CCSD(T)//ωB97X-D3(BJ) run on gas-phase reaction Al(CH3)3 + cyclo[NHSiH2NHSiH2] → Al(cyclo[NSiH2NHSiH2])(CH3)2 + CH4, second reactant: a molecular model of a silazane ring of two Si; surface modeled: silicon nitride (remark: not checked against measurements; a structure keeps a stray imaginary mode) finished: Δ‡H at 298 K (singlet PES, referenced to separated reactants) = 6.0 kJ/mol
PBE0-D3(BJ) run on gas-phase reaction La(OtBu)3 + NH3 → La(NH2)(OtBu)2 + tBuOH (remark: not checked against measurements; the saddle lies below the separated products; the reactants first form a complex; the barrier from the reactants' complex may be much higher) finished: single-step enthalpy barrier at 298 K from separated reactants = -10.6 kJ/mol, ΔS_act at 298 K, 1 bar (one step, reactants at infinite separation) = -148 J/(mol K)